Crystal	Space group	Functional	Remark	Formation energy from the elements [eV/atom]
lithium gallium selenide	No. 115	SevenNet-l3i5 (machine-learned potential)	-	-0.90
Li2Al2SeS3	No. 5	r2SCAN+D4	doubtful: it includes the strain energy of another functional's geometry	-1.46
YAgSi	No. 189	PET-OMat-S (machine-learned potential)	-	-0.61
W4C2SiGe	No. 187	DFT-LDA	-	0.05